First-principles data

Within DFT (PBE), V2Ni2Al in I4/mmm is found to have a formation energy of -0.27 eV/atom.

NiHfSe2 in P3m1 was studied in DFT (r2SCAN), where its formation energy equals -1.02 eV/atom.